Calculated properties

Crystal	Space group	Method	Result
Cs2K2PuO6	C2/m	r2SCAN shifted to the HSE06 gap + spin-orbit coupling	refractive index at 589 nm in a direction 5° from the a axis 1.89; refractive index at 589 nm approximately along c* 1.92; refractive index along the b axis at 589 nm 1.93
Na3HgF7	Cm	r2SCAN shifted to the HSE06 gap	refractive index at 589 nm in a direction 15° from the a axis 1.83; refractive index along the b axis at 589 nm 1.87; 589 nm refractive index for polarization 19° off the c-axis 2.27
Ba5TiN4F2	Amm2	r2SCAN shifted to the HSE06 gap	refractive index at 589 nm for light polarized along a 2.71; refractive index along the b axis at 589 nm 2.65; refractive index nc at 589 nm 2.48
Cs2Bi2ZnSe5	Pnma	r2SCAN shifted to the HSE06 gap + spin-orbit coupling	refractive index at 589 nm for light polarized along a 3.08; refractive index along the b axis at 589 nm 3.75; refractive index nc at 589 nm 3.61